Calculated properties

The reaction HI(g) → I(surface) + 1/2 H2(g) on initially bare Ge(100), with buckled dimers (p(2×2)), after adsorbing 7.8 I per nm² (1.28 nm² cell) was studied in HSE06//r2SCAN+rVV10 (remark: r2SCAN+rVV10 missed its lab check on metals; a rebuilt layer, which a real surface needn't reach), where its mean reaction energy (from zero up to this coverage) equals -0.93 eV.